Crystal  System  Method  Remark  Free-surface segregation energy from an interstitial site in bulk MoSi2 (negative if bound) (solute on the MoSi2 fracture surface) [eV]
interstitial H at the coincidence interface of tetragonal MoSi2(110) with two sheets of graphene  one solute in every 0.71 nm², 4:13 surface cells coincident, 13.9° twist, graphene lattice strained by 2.1% and 1.8%  r2SCAN+rVV10  not checked against measurements; an idealized interface, with no sites tried inside the graphene  -1.55
interstitial C at the coincidence interface of tetragonal MoSi2(110) with Ti-terminated TiN(111)  one solute atom per 0.71 nm², matched at 4:9 surface cells, rotated by 0.1°, TiN strained by 0.9% and 0.6%  r2SCAN  not checked against measurements; an idealized interface, with no sites tried inside the TiN; the conductor would break within itself first  -4.33
interstitial H at the coincidence interface of tetragonal MoSi2(110) with Ti(0001)  A = 0.71 nm² per solute, coincidence lattice of 4:9 surface meshes, azimuthal rotation 0.1°, Ti strained by 2.8% and 2.5%  r2SCAN  not checked against measurements; an idealized interface, with no sites tried inside the Ti; the conductor would break within itself first  -1.53